Simulation summary

Compound, Symmetry, System, Functional, Remark, Result
HfZrO4, Pc, "Ga on Hf's site next to a vacancy of O, polar orthorhombic phase, Hf and Zr in alternate (001) planes, charge -2, spin 1/2, on the O site with 2 Hf and 1 Zr at a mean 2.11 Å, about C1 symmetry, nucleus: Ga with 2 O at 1.97 to 2.04 Å, part of the defect, 3.05 Å from the atom with the most spin", DFT-HSE06, -, quadrupole coupling eQVzz/h of ⁶⁹Ga -39.9 MHz; field-gradient asymmetry η 0.84; net spin on the atom (in its Voronoi cell) 0.233 electrons; net s spin on the atom (in its PAW sphere) 0.035 electrons; net p spin on the atom (in its PAW sphere) 0.085 electrons; net d spin on the atom (in its PAW sphere) 0.005 electrons
atomic hydrogen on the aluminum/rhodium-terminated RhAl(110) surface precovered with chlorine at 5.9 atoms/nm², -, surface cell area 1.01 nm², rev-vdW-DF2, -, shortest bond from adsorbate H to surface Rh 1.83 Å; shortest bond from adsorbate H to surface Al 1.86 Å
bilayer of GaSe-type Ga2SSe (S-Ga-Ga-Se from the bottom) on HfS2 in AbC AccA stacking, -, "registry given bottom first, anions in caps, strained to a shared lattice constant a", r2SCAN+rVV10, not checked against measurements, calculated band gap 1.21 eV
nitrogen on the oxygen site near the interface of a-Al2O3 on a-InGaZnO4, -, "at a depth of 6.6 Å in amorphous InGaZnO4 from interface 2, with 2 Ga, 1 In and 1 Zn nearest neighbors", HISS, one site in one model; a metastable level in HSE06; includes a wider rearrangement of the stack; not converged with the cell's size; its depth differs with its charge; the same calculation in HSE06 missed its lab check, transition level above valence band of amorphous InGaZnO4 (+1/0) 2.46 eV
zinc-blende boron nitride, -, "Ni incorporated on the B sublattice (Ni(B)), charge 0, spin 3/2, about Td symmetry, nucleus: B with 4 N at 1.56 Å, 3.61 Å from the atom with the most spin, mean of 6 alike", r2SCAN on HSE06 geometries, -, quadrupole coupling eQVzz/h of ¹¹B -0.05 MHz; net spin on the atom (in its Voronoi cell) 0.000 electrons
WZ Al0.86B0.14N(0001) between W-terminated WN(0001) plates with no voltage across them, -, "8 cation planes thick, ordered alloy with zigzag chains of the rarer cation, NiAs-type WN strained to fit the film, single domain, at the interface that the polarization points toward", r2SCAN+rVV10, not checked against measurements; the electrode is strained by up to 5.5%; an interface reacted, areal density of contacts from the film's Al to the electrode's W 28.7 per nm²; shortest length of contacts from the film's Al to the electrode's W 2.72 Å; mean length of contacts from the film's Al to the electrode's W 2.99 Å
"Si(111), with one H on each top Si atom, after 5.2 exchanges per nm² of H for F", -, "one impact of a neutral 50 eV Ar atom, incident along the normal, aimed at a point 0.1 Å from the highest Si atom, on a line that passes 0.10 Å from H 1.5 Å above the top and 0.10 Å from Si at the top, slab at 0 K, at the moment of the greatest force on the projectile", DFT-r2SCAN, "not checked against measurements; one trajectory, not a mean", potential energy (relative to the slab at rest and the projectile far away) 12.37 eV
gaseous HfCl2Br2, -, name: dibromodichlorohafnium, G0W0@ωB97X-D3(BJ)//ωB97X-D3(BJ), not checked against measurements, "binding energy of occupied level 1 (counted from the highest, with levels of like energy grouped) 11.3 eV; binding energy of occupied level 2 (counted from the highest, with levels of like energy grouped) 11.5 eV; binding energy of occupied level 3 (counted from the highest, with levels of like energy grouped) 12.0 eV; binding energy of occupied level 4 (counted from the highest, with levels of like energy grouped) 12.4 eV; binding energy of occupied level 5 (counted from the highest, with levels of like energy grouped) 12.4 eV; binding energy of occupied level 6 (counted from the highest, with levels of like energy grouped) 12.8 eV"
monoclinic hafnium oxide, -, "Al incorporated on the Hf sublattice paired with In incorporated on the Hf sublattice (Al(Hf)–In(Hf)), q = -2", DFT-r2SCAN, such values missed their lab check, initial-state O 1s binding-energy shift from the perfect crystal (one atom 4.2 Å from the defect's centre) -0.68 eV
"reduction half-reaction of [Sn(C6H5O7)(OH)3]²⁻ in aqueous solution, [Sn(C6H5O7)(OH)3]²⁻ + 2 H⁺ + 2 e⁻ → [Sn(C6H4O7)(H2O)]²⁻ + 2 H2O", -, "ligand, in any protonation state: citrate", ωB97M-V/SMD//B3LYP-D4 with 12 explicit outer waters, the method's mean absolute error on like measurements is 0.19 V, standard reduction potential vs SHE 0.12 V
"BCl3 adsorbed on GaN(10-10), with one F on each top Ga and one H on each top N", -, "intact molecule, surface coverage 1.01 nm^-2", r2SCAN+rVV10, "not checked against measurements; at best metastable, as a reacted form is lower in r2SCAN+rVV10", adsorption energy (negative if bound) -0.53 eV
amorphous oxide with a metal composition of In:Ga:Zn = 2:3:1, -, "O atom (bonded to 1 In and 2 Ga; to 1 In, 2 Ga and 1 Zn without the defect; 2.38 Å from the defect) at interstitial H (charge +1; as a hydroxyl; nearest metals Zn at 2.5 Å, In at 2.7 Å, Zn at 2.7 Å, In at 2.8 Å and Ga at 3.1 Å)", HSE06 on r2SCAN geometries, "such values missed their lab check; a learned potential made the glass; includes a lasting rearrangement of the glass; the sign means little, as η is near 1", quadrupole coupling C_Q of ¹⁷O 1.67 MHz